LDA run on ZrWN2 in R-3m (remark: doubtful: it includes the strain energy of another functional's geometry) finished: formation energy = -1.23 eV per atom
GGA-PBE run on ZnSnN2 in P3m1 (remark: doubtful: it includes the strain energy of another functional's geometry) finished: formation energy = 0.17 eV per atom